First-principles data

LAK run on N_O in an amorphous HfO2/amorphous SiO2 stack between TiN(001) electrodes with 1.7 excess O per nm², 9.2 Å from the electrode's outer plane at interface 2 (with the amorphous SiO2) and 1.6 Å from the boundary between the oxides, in the amorphous SiO2, at a site bonded to 2 Si, 8.6×10¹³ per cm² (remark: one site in one model; includes a wider rearrangement of the stack; a lone defect's would differ; not checked against measurements) finished: E_f at the electrode's EF (N2 and O2 molecule references) = 2.07 eV
LAK run on Cl on O's site in a stack of amorphous HfO2 between TiN(001) electrodes, 2.4 Å from the electrode's outer plane at interface 1, at a site bonded to 2 Hf + 1 Ti, 8.6×10¹³ per cm² (remark: one site in one model; includes a wider rearrangement of the stack; not checked against measurements) finished: E_f at the electrode's EF (Cl2 and O2 molecule references) = 5.16 eV